[DFT (PBEsol)] Zr2SrBaO6 (Amm2, #38), -1% isotropic strain within the (001) plane: mean atomic volume = 14.3 Å³ per atom
[PBE+U] MnO2 (I4/m, #87), spins antiparallel between neighbouring (001) planes: total magnetic moment per atom = 0.00 μB per atom